Computed values

Formula & Space group & Case & Theory & Remark & Result & experiment \\
\hline
trigonal SnTiS$_2$Se$_2$ & #156 & Sb atom occupying a Ti lattice site, sublattice concentration 1/4 & r2SCAN+rVV10 & - & substitution energy 3.5 eV & - \\
ZrCoBi & F-43m & Fe substituting for Co, 25% Fe & DFT (PBEsol) & - & lattice constant a 6.157 Å; mean distance from the doped site to its 8 nearest neighbours 2.671 Å; change in volume per atom 0.812 % & - \\
tetragonal In$_4$Sb$_2$AsP & #111 & neutral P antisite on the Sb site, 32-atom supercell, referenced to the pure elements & PET-OMat-S (machine-learned potential) & - & formation energy -0.2 eV & - \\
GeBiSbTe₄ & R3m & neutral Bi vacancy (VBi), relative to the pure elements, supercell of 28 atoms & rev-vdW-DF2 & - & formation energy 1.9 eV & - \\
trigonal ordered Hf$_{0.5}$Ti$_{0.5}$Se$_2$ & #164 & neutral interstitial Hf, 24 atoms/cell & rVV10 & - & density of states within about 0.4 eV of the Fermi level 0.420 states/eV per atom & - \\
monoclinic ordered Al$_{0.5}$Ga$_{0.5}$As & #8 & - & DFT-LDA & - & lattice constant a 14.78 Å; lattice constant b 3.975 Å; lattice constant c 6.876 Å & - \\
monoclinic LaSrSi$_4$ & #13 & - & DFT (PBE) & doubtful: it includes the strain energy of another functional's geometry & energy of mixing from SrSi2 and LaSi2 in the I41/amd structure 1.106 meV/atom & - \\
(100) orthorhombic AuKS surface & #63 & 15.7 Å thick film & r2SCAN+D4 & - & surface energy 0.3 J/m² & - \\
NaLi3H4 & Pm-3m & - & HSE06 hybrid DFT & - & calculated band gap 4.5 eV & - \\
ZrO2 & P42/nmc & - & DFT (PBEsol) & - & formation energy -3.5 eV per atom & ZrO2 (phase not stated): formation enthalpy -1100 kJ/mol, or -3.7 eV/atom (293 K) \\
SnSi3C4 & P3m1 & (11-20) surface, 6.4 Å film & DFT-LDA & doubtful: it includes the strain energy of another functional's geometry & surface energy 2.4 J/m² & - \\
monoclinic Y$_2$In$_5$ScN$_8$ & #6 & - & r2SCAN meta-GGA & - & mean distance from Sc to its 6 nearest neighbours 2.303 Å; mean distance from In to its 6 nearest neighbours 2.349 Å & - \\
(100) B31 MnP surface & - & 10.4 Å thick film & DFT (PBE) & - & density of states within about 0.2 eV of the Fermi level 0.639 states/eV per atom; spin polarisation near the Fermi level -15.71 %; largest spin moment on one atom 2.482 μB & - \\
(11-20) trigonal Zn$_3$S$_2$Se surface & #156 & 5.8 Å thick film & DFT (PBEsol) & - & calculated band gap 2.2 eV & - \\
Sc2FeCoO6 & R3 & - & HSE06 hybrid DFT & - & largest spin moment on one atom 4.000 μB & - \\
(100) orthorhombic FeW$_2$B$_2$ surface & #71 & 11.1 Å thick film & DFT (PBEsol) & doubtful: it includes the strain energy of another functional's geometry & surface energy 4.6 J/m² & - \\
monoclinic Cu$_2$ZnCa$_3$O$_6$ & #10 & neutral H interstitial, 24 atoms/cell & optB86b-vdW & doubtful & density of states within about 0.4 eV of the Fermi level 0.161 states/eV per atom & - \\
(110) zinc-blende AlAs surface & #216 & 6.0 Å thick film & r2SCAN+D3(BJ) & - & ionization potential 5.6 eV & AlAs (F-43m): ionisation energy 6 eV \\
(11-20) rhombohedral MoNaO$_2$ surface & #166 & 4.2 Å thick film & DFT (PBEsol) & - & surface energy 1.4 J/m² & - \\
Co2Cu & P2/m & (001) surface, 12.1 Å film & DFT (PBE) & - & work function 4.9 eV & - \\
orthorhombic Mo$_2$Si$_3$C$_5$ & #44 & - & r2SCAN meta-GGA & - & density of states within about 0.4 eV of the Fermi level 0.301 states/eV per atom & - \\
tetragonal PrCeH$_6$ & #123 & - & DFT (PBE) & - & net magnetic moment 0.4 μB per atom & - \\
3C-SiC & F-43m & Ga substituting for Si, 1 in 16 & PET-OMat-S (machine-learned potential) & - & substitution energy 2.3 eV & - \\
ZnWO4 & C2/c & sheet, 3 layers & vdW-DF-cx & - & calculated smallest direct gap 3.319 eV & - \\
cubic Si$_4$GeC$_3$ & #215 & - & PET-OMat-S (machine-learned potential) & - & transverse speed of sound in a polycrystal 5.643 km/s; elastic Debye temperature 792.1 K & - \\
hexagonal MoSTe & #186 & 2D form, 1L & PBE+D3(BJ) & - & mean distance to the nearest neighbour 2.519 Å; height between the outermost atoms 3.391 Å; lattice constant a 3.325 Å & - \\
B2 AlCo & - & - & r2SCAN meta-GGA & - & density of states within about 0.2 eV of the Fermi level 0.353 states/eV per atom; mean Fermi velocity 2.945 10⁵ m/s & - \\
(010) monoclinic SnCuAg$_2$ surface & #11 & 6.8 Å thick film & DFT (PBEsol) & doubtful: the k-mesh, or the interpolation on it, may be too coarse & density of states within about 0.2 eV of the Fermi level 0.358 states/eV per atom & - \\
rhombohedral ZnGePAs & #160 & - & optB86b-vdW & - & calculated band gap 0.0 eV & - \\
FeB-type TiSi & - & - & DFT (PBE) & doubtful: it includes the strain energy of another functional's geometry & formation energy -0.8 eV per atom & formation enthalpy -39.2 kcal/mol (298 K) \\
hexagonal WSeTe & #187 & Bi atom occupying a W lattice site (next to 6 Te), -0.5% biaxial strain in the (0001) plane, 1/8 doping & rVV10 & doubtful: it includes the strain energy of another functional's geometry & substitution energy 1.9 eV & - \\
cubic ordered AlAs$_{0.25}$P$_{0.75}$ & #215 & - & DFT (PBEsol) & - & formation energy -0.5 eV per atom & - \\